hydroxylated α-Al2O3(0001) surface bearing 15.3 bridging OH per nm², reaction O-AlMeCl* + O → O-AlCl(CH2)* + OH (hydrogen abstraction by a radical; following O-H* + AlMe2Cl → O-AlMeCl* + CH4; the grafted Al is bonded to one O and two OH of the surface), A_cell = 1.37 nm²
functional: r²SCAN+rVV10
remark: charges from the smooth valence density
q_Bader(reacting C) at the TS: -0.64 e
q_Bader(reacting H) at the TS: 0.06 e
q_Bader(reacting O) at the TS: -0.21 e